Simulation summary

- Al2Ga3Sc [P-3m1, no. 164], (20-21) surface plane: r²SCAN surface energy 0.88 J/m²
- OsHf7O16 [P1, no. 1], (111) surface plane: r²SCAN surface energy 1.43 J/m²
- Mo3TaN6 [P63/mcm, no. 193], (30-34) surface plane: r²SCAN surface energy 2.21 J/m²
- HfSnO4 [P2/m], (001) surface: r²SCAN surface energy 1.49 J/m²
- MoVCuO6 [C2/m, no. 12], (11-2) surface plane: r2SCAN+U+rVV10 surface energy 0.60 J/m²
- Mg4Ge2Te3 [P63/mmc], (11-23) surface: r2SCAN+rVV10 (remark: perhaps lowered by a distortion) surface energy 0.59 J/m²
- HfZr2TiC2N2 [Cmmm], (100) surface: GGA-PBEsol surface energy 1.65 J/m²
- Ti2Sc5Pb2N6 [P63/mmc, no. 194], (0001) surface plane: r2SCAN+rVV10 surface energy 0.43 J/m²